Simulation summary

compound & space group & system & method & remark & result \\
\hline
In6Ga2TeSe7 & - & sheet & r²SCAN & - & lattice constant a 4.008 Å; lattice constant b 13.90 Å; height between the outermost atoms 5.396 Å \\
Sn₂SrSe₃ & P-3m1, trigonal & (10-10) face, 14.8 Å slab & SevenNet-0 (machine-learned potential) & - & surface energy 0.29 J/m² \\
ordered CsPbI₀.₇₅Cl₂.₂₅ & Pm, monoclinic & - & TM & doubtful: it includes the strain energy of another functional's geometry & formation energy -1.53 eV per atom \\
AuPtW & P4/nmm, tetragonal & (100) face, 9.7 Å slab & HSE06 & - & calculated band gap 0.00 eV \\
Zn₃Cu₂Au₄ & C2/m, monoclinic & - & HSE06 & doubtful: it includes the strain energy of another functional's geometry & formation energy -0.18 eV per atom \\
SnPbSTe & Pmm2, orthorhombic & - & SG4 & - & highest zone-centre vibration of the computed cell 188.7 cm⁻¹ \\
Cr & Pm-3n, cubic & substitutional copper dopant (12-fold site), 1 of 32 replaced & BEEF-vdW & doubtful: it includes the strain energy of another functional's geometry & substitution energy 0.83 eV \\
ordered In₀.₇₅Ga₀.₂₅Se₀.₇₅S₀.₂₅ & - & lead on the gallium site in a sheet, 1 of 4 replaced & r²SCAN & - & work function 5.11 eV \\
ordered Rb₀.₆Li₀.₄I & Immm, orthorhombic & (010) face, 6.1 Å slab & r²SCAN+D3(BJ)-ATM & - & ionization energy 5.70 eV \\
AlAg₂Pd₂ & I4/mmm, tetragonal & (110) face, 8.2 Å slab & HSE06 & doubtful & density of states within about 0.2 eV of the Fermi level 0.213 states/eV per atom \\
ordered Mg₀.₄Cd₀.₄Zn₀.₂Te & I-4m2, tetragonal & - & M05 & - & calculated widest gap near the Fermi level 3.175 eV; calculated gap between filled and empty levels 3.175 eV \\
Lu₄Te₃S₄ & C2/m, monoclinic & - & HSE06 & - & median energy of the optical transitions 5.321 eV \\
MgScNi & P4/mmm & neutral Ni vacancy, 24-atom cell & HSE06 & - & density of states within about 0.4 eV of the Fermi level 0.484 states/eV per atom \\
Fe₃Mn & I4/mmm, tetragonal & (100) face, 3.4 Å slab & LDA & - & calculated band gap 0.00 eV \\
BiPdCa & - & thin film exposing the (100) face, approximately 11 Å thick, indexed in the ordered unit cell, with Zn on the outermost Bi sites & LDA & - & work function 3.12 eV \\
Au5Ag & P-6m2 & - & r²SCAN & - & density of states within about 0.4 eV of the Fermi level 0.272 states/eV per atom \\
Al₂Ga₃ScN₆ & R3, rhombohedral & neutral vacancy on the aluminum sublattice (site 1 of 2), 48-atom cell, chemical potentials of the pure elements & SCAN+rVV10 & doubtful: it includes the strain energy of another functional's geometry & formation energy 9.42 eV \\
Al2MoO6 & P42/mnm & - & PBEsol & without LO-TO splitting & highest zone-center phonon 853 cm⁻¹ \\
CuPtCo & I4mm, tetragonal & (100) face, 6.7 Å slab & HSE06 & - & magnetic moment 0.85 μB per atom \\
rock-salt GaN & Fm-3m, cubic & bromine on the nitrogen site, 1 of 27 replaced & PBEsol & - & calculated gap between filled and empty levels 0.000 eV \\
TaCs₂Br₆ & P-3m1, trigonal & (0001) face, 18.8 Å slab & HSE06 & - & work function 3.35 eV \\
CaMgTi2O6 & Pmn21 & - & rigid-ion Morse (force field) & - & elastic Debye temperature 760.0 K \\
trirutile VTa₂O₆ & - & tungsten on the tantalum site, 1 of 8 replaced & PBEsol & not the ground state; doubtful: the moment doesn't fit the electron count, so bands are partly filled on this k-mesh & calculated gap between filled and empty levels 0.000 eV \\
AlAu₄ & P2₁3, cubic & (001) face, 13.8 Å slab & HSE06 & - & density of states within about 0.2 eV of the Fermi level 0.272 states/eV per atom \\
ZnIrCrTi & F-43m, cubic & - & HSE06 & - & density of states within about 0.2 eV of the Fermi level 0.035 states/eV per atom; spin polarisation near the Fermi level 99.84 %; largest spin moment on one atom 3.400 μB \\
high-pressure clinoenstatite (MgSiO₃) & - & niobium on the silicon site, 1 of 8 replaced & PBEsol & doubtful: two programs disagree under PBEsol & largest spin moment on one atom 0.415 μB \\
GaNiRuMn & F-43m, cubic & (110) face, 6.2 Å slab & HSE06 & - & density of states within about 0.2 eV of the Fermi level 0.329 states/eV per atom; spin polarisation near the Fermi level 9.50 %; largest spin moment on one atom 4.268 μB \\
RuCuO4 & Pnc2 & Ti substituting for Ru, 1 in 4 & r²SCAN & - & lattice constant a 4.887 Å; lattice constant b 4.407 Å; lattice constant c 5.557 Å; mean distance from the doped site to its 6 nearest neighbours 1.962 Å; change in volume per atom -0.869 % \\
AgSrP & P6₃/mmc, hexagonal & cesium on the strontium site, 1 of 18 replaced & HSE06 & doubtful: the run may have ended in a false, metastable or unconverged electronic or spin state & calculated widest gap near the Fermi level 0.867 eV \\
Sb₂ScAlO₆ & R3m, rhombohedral & - & OFR2 & - & hole mass (harmonic mean over directions) 1.561 m_e \\
NbTi5C6 & C2/m & (010) surface, 9.2 Å film & r²SCAN+SOC & - & density of states within about 0.2 eV of the Fermi level 0.362 states/eV per atom \\
ScSbSeTe2 & C2/m & neutral Te vacancy (next to 3 Sb), 30-atom cell, from the pure elements & r²SCAN+D3(BJ) & - & formation energy 1.53 eV \\